Simulation summary

Ag₂Mg₄Pd (space group R3̄m)
functional: HSE06
density of states within about 0.2 eV of the Fermi level: 0.315 states/eV per atom
shear modulus (Hill average): 28.00 GPa
Young's modulus (Hill average): 72.43 GPa
elastic constant C11: 97.79 GPa
elastic constant C12: 47.81 GPa
elastic constant C13: 35.06 GPa

Co₂HfSi₆TiZr₂ (space group Cm)
functional: PBEsol
mean distance from the Co site to its 10 nearest neighbours: 2.658 Å

Ag₃K₂LiO₈V₂ (space group P4̄), -2% (001) biaxial strain
functional: r2SCAN
lattice constant a: 5.529 Å
lattice constant c: 7.681 Å
density: 4.516 g/cm³
mean distance to the nearest neighbour: 1.973 Å
shortest distance from Ag to its first shell of neighbours: 2.259 Å
longest distance from Ag to its first shell of neighbours: 2.321 Å

Cl₆RaSi (space group R3̄)
functional: PET-MAD-S 1.6 (machine-learned potential)
elastic constant C44: 12.42 GPa
Poisson's ratio (Hill average): 0.270
longitudinal speed of sound in a polycrystal: 3.071 km/s
transverse speed of sound in a polycrystal: 1.724 km/s
elastic Debye temperature: 194.7 K

Mn₂Te₆Ti (space group C2/m), [010]–[001] shear strain: +4.5%
functional: HSE06
theoretical band gap: 0.00 eV

C₄H₁₀O (space group P1)
functional: r2SCAN+D3(BJ)
remark: without LO-TO splitting
highest zone-center phonon frequency: 3466 cm-1

Co3GaGe2 (space group P6/mmm)
functional: r2SCAN
density of states within about 0.2 eV of the Fermi level: 0.659 states/eV per atom
spin polarisation near the Fermi level: -63.69 %
largest spin moment on one atom: 0.351 μB

CoMn₂Pd₅ (space group P3m1)
functional: PBEsol
density of states within about 0.2 eV of the Fermi level: 1.150 states/eV per atom
spin polarisation near the Fermi level: 0.87 %
largest spin moment on one atom: 3.678 μB